an O vacancy near the interface of orthorhombic HfO2(100) on amorphous SiO2, 0.7 Å into the orthorhombic HfO2 from interface 1, at a site bonded to 2 Hf | r2SCAN (remark: one site in one model; a lower state of another sort isn't counted; the same calculation in HSE06 missed its lab check) | E(+2/+1) − Ev, orthorhombic HfO₂: 3.59 eV